Formula  Case  Method  Remark  Result
4H-SiC(0001) surface with one OH group bonded to each topmost Si  reaction O-H* + HfCp(NMe2)3 → O-Hf(NMe2)3* + CpH (HfCp(NMe2)3 = (cyclopentadienyl)tris(dimethylamido)hafnium), 0.98 nm² cell, gas at 10 Pa  transition-state theory on ωB97M-V//r2SCAN+rVV10  r2SCAN+rVV10 missed its lab check on sticking probabilities; on the hexagonally stacked one of this polytype's two terraces; other bonds change too; the saddle may be that of another motion; with estimated vibrations  lg(r_net / s⁻¹) per site, competing pathways excluded, T = 150 °C -19.5; lg(r_net / s⁻¹) per site, competing pathways excluded, T = 250 °C -16.5; lg(r_net / s⁻¹) per site, competing pathways excluded, T = 350 °C -14.5; lg(r_net / s⁻¹) per site, competing pathways excluded, T = 450 °C -13.0
TiN(111), with a full layer of O in the places of the next N, and H on one O in three, carrying the product of O-H* + Ru(tmm)(CO)3 → O-Ru(CO)3(tmm·H)*  reaction Ru(CO)3(tmm·H)* + H2 → RuH(CO)3(tmm·H)* + H* (with that H on an atom that held the fragment), 0.93 nm² cell  RPBE//r2SCAN+rVV10  not checked against measurements; from a constrained structure, not a true saddle; the precursor's own reaction is doubtful; the reference surface relaxed to a lower form  transition-state energy relative to the adsorbed state 0.01 eV; ΔE‡ relative to the separated reactants 0.04 eV
amorphous SiO2 with 4.1×10¹⁴ OH/cm²  reaction O-H* + Ru(EtCp)2 → O-Ru(EtCp)* + EtCpH (Ru(EtCp)2 = bis(ethylcyclopentadienyl)ruthenium) at a full inhibitor layer of (dimethylamino)dimethyl(octyl)silane (bound by SiMe2(nOct)(NMe2) + H* → SiC10H23* + C2H7N; 2.8 per nm²), less one molecule per cell,, 1.45 nm² cell  optB88-vdW//r2SCAN+rVV10  not checked against measurements; one patch of a glass that a learned potential made; the reference layer relaxed to a lower form; the slab has a lower form  final-state energy with products adsorbed, relative to reactants at infinite separation 0.50 eV
bare Ru(0001)  bis(cyclopentadienyl)dimethylhafnium adsorbed on a full inhibitor layer of acetic acid (bound by AcOH → C2H3O2* + ½ H2; 7.6 per nm²), 1.57 nm² cell  transition-state theory on optB88-vdW//r2SCAN+rVV10  not checked against measurements; with estimated vibrations  base-10 logarithm of the rate constant for desorption of the intact molecule in s⁻¹ at 150 °C 11.7; base-10 logarithm of the rate constant for desorption of the intact molecule in s⁻¹ at 250 °C 12.9
amorphous HfO2 with 6.7×10¹⁴ OH/cm²  GaCl3 adsorbed on a full inhibitor layer of aniline (bound by aniline + OH* → C6H6N* + H2O; 4.2 per nm²), 1.19 nm² cell  r2SCAN+rVV10  not checked against measurements; one patch of a glass that a learned potential made  molecular adsorption energy (negative if bound) -1.14 eV
clean W(110)  tetraisopropoxohafnium adsorbed on a full inhibitor layer of butanethiol (bound by BuSH → C4H9S* + ½ H2; 6.1 per nm²), less one molecule per cell,, 1.48 nm² cell  optB88-vdW//r2SCAN+rVV10  not checked against measurements; the reference layer relaxed to a lower form  molecular adsorption energy (negative if bound) -1.05 eV
clean Cu(111)  reaction [C6H13S]* + Ru(tmm)(CO)3 → [C6H13S]Ru(tmm)(CO)2* + CO (Ru(tmm)(CO)3 = tricarbonyl(trimethylenemethane)ruthenium) at a full inhibitor layer of hexanethiol (bound by HexSH → C6H13S* + ½ H2; 6.1 per nm²), 1.48 nm² cell, gas at 10 Pa  transition-state theory on rev-vdW-DF2//r2SCAN+rVV10  not checked against measurements; a structure isn't fully relaxed; from a constrained structure, not a true saddle; its electronic state is in doubt; the final products' energy is unknown; with estimated vibrations  lg(r_net / s⁻¹) per site, competing pathways excluded, T = 150 °C -113.1; lg(r_net / s⁻¹) per site, competing pathways excluded, T = 250 °C -91.7; lg(r_net / s⁻¹) per site, competing pathways excluded, T = 350 °C -77.2
amorphous MoO3 with 4.1 OH per nm² (a model of molybdenum's native oxide), carrying the product of O-H* + MoO2Br2 → O-MoO2Br* + HBr  reaction MoO2Br* + H2 → (MoO2Br·H2)* (with its H-H bond parted), 1.46 nm² cell  r2SCAN+rVV10  not checked against measurements; a structure isn't fully relaxed; one patch of a glass that a learned potential made; the path was followed in a higher electronic state; the precursor's own reaction is doubtful  transition-state energy relative to the adsorbed state 1.75 eV; ΔE‡ relative to the separated reactants 1.68 eV
amorphous Ta2O5 with 4.7 OH/nm² after O-H* + Ru(dmpd)2 → O-Ru(dmpd)* + Hdmpd  reaction Ru(dmpd)* + H2 → RuH* + Hdmpd, 1.27 nm² cell  r2SCAN+rVV10  one patch of a glass that a learned potential made; the precursor's own reaction is doubtful; the reference surface relaxed to a lower form; the saddle covers only part of the step; the slab has a lower form  H–C separation at the saddle point for the bond that forms 1.53 Å; Ru–H separation at the saddle point for the bond that forms 1.61 Å; H-H distance at the transition state, for a bond that the reaction breaks 1.88 Å; smallest of the 5 scissile ruthenium–carbon bond distances at the transition state 2.15 Å; longest ruthenium–carbon distance in the transition state among the 5 such bonds broken in the reaction 2.27 Å; lower bound on the imaginary frequency of the transition state 590 cm-1
a-TiO2 (4.1 OH/nm²) bearing O-MoO2(acac)* formed by O-H* + MoO2(acac)2 → O-MoO2(acac)* + Hacac  reaction MoO2(acac)* + H2 → MoHO2* + Hacac, 1.46 nm² cell, gas at 10 Pa  transition-state theory on HSE06-D3(BJ)//r2SCAN+rVV10  not checked against measurements; a higher saddle may lie on the way; one patch of a glass that a learned potential made; the precursor's own reaction is doubtful  Arrhenius activation energy Ea with the adsorbed state as initial state, T = 250 °C 1.53 eV; log k (base 10, k in s⁻¹) for the surface reaction from the adsorbed state at 250 °C -3.0; log kb (base 10, backward reaction, s⁻¹) at 250 °C 5.6; log10 of the reaction probability at 250 °C -16.3
(2×1)-reconstructed Si(100) with each dimer capped by one OH and one H (OH groups all on the same side of the row)  reaction Si-H* + Ru(tmm)(CO)3 → Si-Ru(CO)3(tmm·H)* (Ru(tmm)(CO)3 = tricarbonyl(trimethylenemethane)ruthenium) at a full inhibitor layer of (dimethylamino)trimethylsilane (bound by SiMe3(NMe2) + H* → SiC3H9* + C2H7N; 3.4 per nm²), 1.18 nm² cell, gas at 10 Pa  transition-state theory on HSE06-D3(BJ)//r2SCAN+rVV10  not checked against measurements; a surface atom is drawn up, over an unknown barrier; an electron may have moved between the precursor and the surface; from a constrained structure, not a true saddle; its electronic state is in doubt; other bonds change too; with estimated vibrations  log k (base 10, k in s⁻¹) for the surface reaction from the adsorbed state at 250 °C -50.6
clean Mo(110)  H2 adsorbed on a full inhibitor layer of C6H6 (bound by C6H6 → C6H5* + ½ H2; 2.6 per nm²), 1.54 nm² cell  transition-state theory on r2SCAN+rVV10  this method missed its lab check on layers' densities and losses  base-10 logarithm of the rate constant for desorption of the intact molecule in s⁻¹ at 450 °C 13.1
clean p(2×2)-reconstructed Ge(100) surface with asymmetric dimers  reaction PH2(tBu) → PH(tBu)* + H* (PH2(tBu) = (tert-butyl)phosphine), 1.28 nm² cell  HSE06-D3(BJ)//r2SCAN+rVV10  not checked against measurements  final-state energy with products adsorbed, relative to reactants at infinite separation -1.85 eV
amorphous Al2O3 with 7.2×10¹⁴ OH/cm²  MoO2Cl2 adsorbed on a full inhibitor layer of (dimethylamino)dimethyl(octyl)silane (bound by SiMe2(nOct)(NMe2) + H* → SiC10H23* + C2H7N; 2.7 per nm²), 1.11 nm² cell, gas at 10 Pa  transition-state theory on r2SCAN+rVV10  not checked against measurements; one patch of a glass that a learned potential made; the slab has a lower form; with estimated vibrations  base-10 logarithm of the equilibrium fractional coverage of the intact adsorbate at 400 °C, without reactions -8.7
wurtzite ZnO(0001) surface hydroxylated with 5.6 OH/nm² at bridging sites  reaction MoO2Cl2 → MoO2Cl* + Cl* at a full inhibitor layer of (dimethylamino)trimethylsilane (bound by SiMe3(NMe2) + H* → SiC3H9* + C2H7N; 2.8 per nm²), 1.44 nm² cell  HSE06-D3(BJ)//r2SCAN+rVV10  not checked against measurements; a product has no bond to the surface, and might desorb; a surface atom is drawn up, over an unknown barrier; the polar slab has an unscreened field  final-state energy with products adsorbed, relative to reactants at infinite separation -0.98 eV
clean Pt(111)  reaction HfCp(NMe2)3 → Hf(NMe2)3* + C5H5* (HfCp(NMe2)3 = (cyclopentadienyl)tris(dimethylamido)hafnium), 1.07 nm² cell  r2SCAN+rVV10  this method missed its lab check on barriers; a lower path may exist; crowded by its periodic images; its electronic state is in doubt  transition-state energy relative to the adsorbed state 1.30 eV; ΔE‡ relative to the separated reactants -2.04 eV
amorphous WO3, OH coverage 4.1 nm⁻² (native WOx model)  reaction O-H* + HfCl4 → O-HfCl3* + HCl at a full inhibitor layer of butylphosphonic acid (bound by BuPO3H2 + OH* → PC4H10O3* + H2O; 1.4 per nm²), 1.46 nm² cell, gas at 10 Pa  transition-state theory on rev-vdW-DF2//r2SCAN+rVV10  not checked against measurements; one patch of a glass that a learned potential made; with estimated vibrations  log k (base 10, k in s⁻¹) for the surface reaction from the adsorbed state at 250 °C 5.8
β-Si3N4(0001) with 6.0 OH and 6.0 NH per nm², carrying the product of O-H* + Mo(NMe2)4 → O-Mo(NMe2)3* + HNMe2  reaction Mo(NMe2)3* + H2 → MoH(NMe2)2* + HNMe2, 1.50 nm² cell  ωB97M-V//r2SCAN+rVV10  not checked against measurements; the precursor's own reaction is doubtful; the slab has a lower form  ΔE‡ relative to the separated reactants 1.12 eV; final-state energy with products adsorbed, relative to reactants at infinite separation 0.07 eV; reaction energy between isolated reactants and isolated products 0.73 eV; by-product desorption energy 0.66 eV